{"formula": "the gas-phase oxidative addition Co(CO)3 + CH4 → CoH(CH3)(CO)3", "xc": "ωB97X-D3(BJ)", "remark": "a species has a lower, rearranged form", "q_Hirshfeld(Co) in the product [e]": 0.02}